r2SCAN+rVV10 run on As2GeTe3Y6 [No. 12] finished: reflectivity (450 nm) = 31 %, reflectivity (550 nm) = 31 %, reflectivity (633 nm) = 30 %, reflectivity (650 nm) = 30 %
r2SCAN+rVV10 run on C32H34N2O2S2 [No. 2] finished: a-axis electron effective mass = 1.0 m_0
DFT-r2SCAN run on BaMgO7P2 [No. 14] finished: elastic tensor component C46 = 3.3 GPa
DFT-r2SCAN run on HfInIrNi [No. 216] finished: ⟨V_Bader⟩(Hf) = 12.8 Å^3, ⟨V_Bader⟩(Ni) = 14.1 Å^3, ⟨V_Bader⟩(Ir) = 22.6 Å^3, ⟨V_Bader⟩(In) = 15.5 Å^3
DFT-r2SCAN run on GeLaMgSi [No. 141] finished: free-carrier plasma frequency = 3.07 eV, Fermi-surface rms average of vF = 6.36 ×10⁵ m/s, ρ0λ product = 34.7 ×10⁻¹⁶ Ω m², minimum plasma frequency = 2.20 eV, max. plasma freq. = 3.42 eV, best-axis ρλ = 28.8 ×10⁻¹⁶ Ω m²
DFT-r2SCAN run on alpha-AlH3 finished: dE_g/dP = 219 meV/GPa, computed volume deformation potential of the band gap aV = -7.58 eV, computed volume deformation potential of the minimum direct band gap = -6.89 eV, bulk modulus −V(∂P/∂V) = 34.6 GPa [experiment: bulk modulus 40 GPa]
DFT-r2SCAN run on CaHfO3 [No. 63] finished: energy offset between the first and second valence bands = 0.00 eV
r2SCAN shifted to the HSE06 gap run on AuLaMgP2 [No. 156] finished: computed E_onset − Eg = 0.68 eV, absorption threshold for vertical transitions at α = 10 μm⁻¹ = 1.95 eV, direct absorption coefficient at 589 nm = 21 per μm, ideal solar cell efficiency for a 0.5 μm thick absorber with direct absorption only = 14.0 %
DFT-r2SCAN run on Ge2PdSc2 [No. 127] finished: reflectance trough wavelength = 520 nm, dip reflectance = 44 %
DFT-r2SCAN run on Au2InTe [No. 123] finished: principal component of the electric field gradient at the indium site = 8.80 ×10²¹ V/m², η of the EFG at In = 0.00, magnitude of e²qQ/h at the In site = 164 MHz, highest In NQR frequency = 27.4 MHz, principal component of the electric field gradient at the tellurium site = 6.62 ×10²¹ V/m², η of the EFG at Te = 0.00
DFT-HSE06 run on Rb3AgHg2Cl8 [P-3m1] finished: computed E_gap = 2.64 eV
r2SCAN+U run on orthorhombic AlFeO3 finished: a-axis electron effective mass = 6.4 m_0, electron effective mass along [001] = 34 m_0
DFT-r2SCAN run on CaK2O6Se2 [No. 166] finished: computed E_gap = 4.86 eV
DFT-r2SCAN run on AlCr8HfTa2 [No. 156] finished: incompressibility = 228 GPa
DFT-HSE06 run on Br2EuH2Yb [No. 99] finished: computed E_gap = 2.49 eV
r2SCAN+rVV10 run on Au2Bi3Sr2 [No. 12] (remark: metallic, and in good metals electrons carry most of the heat) finished: Pugh's ratio B/G = 2.49, longitudinal wave speed cL = 2.92 km/s, vt = 1.49 km/s, average acoustic velocity = 1.67 km/s, Debye temperature TD = 163 K, minimum lattice thermal conductivity κ_min = 0.35 W/m-K
DFT-r2SCAN run on AgCd2O8P2 [No. 2] finished: a-axis hole mass mh,a = 1.6 m_0
DFT-r2SCAN run on CrHf3Se6 [No. 148] finished: DOS at the Fermi level = 0.29 per eV per atom
DFT-r2SCAN run on Zr4Ta2Ga3C3 [C2/c] finished: Fermi-level density of states g(EF) in the presence of SOC = 0.30 per eV per atom
DFT-r2SCAN run on Mg2Sc13 [No. 2] finished: DOS at the Fermi level = 1.10 per eV per atom
DFT-r2SCAN run on Ba2Cu2PuS5 [No. 12] finished: formation enthalpy = -1.71 eV/atom
r2SCAN+rVV10 run on C7H4Cl2N4 [P21/c] finished: n(C 2p) per atom summed over filled states = 2.6, occupied C 2p band center relative to the valence band maximum = -5.03 eV, n(H 1s) per atom summed over filled states = 0.7, occupied H 1s band center relative to the valence band maximum = -6.19 eV, n(N 2p) per atom summed over filled states = 3.1, occupied N 2p band center relative to the valence band maximum = -4.59 eV
DFT-HSE06 run on Ba2Nb15O32 [No. 148] finished: computed minimum vertical gap between the valence and conduction bands = 0.11 eV
r2SCAN+rVV10 run on CrAsS3 [Pnma] finished: n(Cr 3d) per atom summed over filled states = 4.7, occupied Cr 3d band center relative to the valence band maximum = -2.06 eV, n(As 4s) per atom summed over filled states = 1.8, occupied As 4s band center relative to the valence band maximum = -10.64 eV, n(As 4p) per atom summed over filled states = 2.6, n(S 3p) per atom summed over filled states = 4.5
DFT-r2SCAN run on Ca5Ga6Y [No. 71] finished: G-modulus = 20.0 GPa, elastic modulus (E) = 52.2 GPa, Poisson's ratio ν = 0.31, mass per unit volume = 4.09 g/cm³, bulk modulus −V(∂P/∂V) = 43.9 GPa, universal elastic anisotropy index = 11
DFT-HSE06 run on N2PuTeZr [No. 11] finished: computed E_gap = 0.33 eV
r2SCAN+rVV10 shifted to the HSE06 gap run on Cl3InSn [No. 161] finished: ordinary refractive index at 589 nm = 2.24, nc(589 nm) = 2.35
DFT-r2SCAN run on GeLaPt3 [No. 107] finished: absorption cross section per unit volume of a small sphere in water from 400 to 700 nm = 15 μm²/μm³, absorption cross section per unit volume of a small sphere in water from 700 to 1350 nm = 5.4 μm²/μm³
DFT-r2SCAN run on FeSi-type RuSi finished: Pugh's ratio B/G = 1.96, longitudinal wave speed cL = 6.74 km/s, vt = 3.72 km/s, average acoustic velocity = 4.14 km/s, Debye temperature TD = 524 K, minimum lattice thermal conductivity κ_min = 1.4 W/m-K
DFT-r2SCAN run on F11LaPd2 [No. 140] finished: n(F 2p) per atom summed over filled states = 5.5, occupied F 2p band center relative to the valence band maximum = -2.83 eV
DFT-r2SCAN run on Pd3Se [No. 63] finished: bare intraband plasma frequency ħω_p = 2.89 eV, smallest principal Drude plasma energy ħω_p = 2.33 eV, lowest-energy plasmon = 17.48 eV, negative of the ratio of the real to the imaginary part of the permittivity at 633 nm = 0.34, solar absorptivity of the opaque material = 44 %, daylight transmittance of a 10 nm film = 37 %
DFT-r2SCAN run on K2MnO6Tl2 [No. 12] finished: computed E_gap = 1.61 eV